DFT results

r2SCAN+D3(BJ) run on triclinic ordered Hf0.5Zr0.5I1.5Br0.5Cl (space group P1) (remark: doubtful: the cells may differ in a second way, such as a distortion that only some of them made, so their differences needn't come from the stated change) finished: energy of mixing from HfZrI4Cl2 and HfZrBr4Cl2 in the C2 structure = -4.445 meV/atom
DFT-LDA run on HfZrI2Br2Cl2 (space group C2) (remark: doubtful: it includes the strain energy of another functional's geometry) finished: energy of mixing from HfZrI4Cl2 and HfZrBr4Cl2 in the C2 structure = 1.115 meV/atom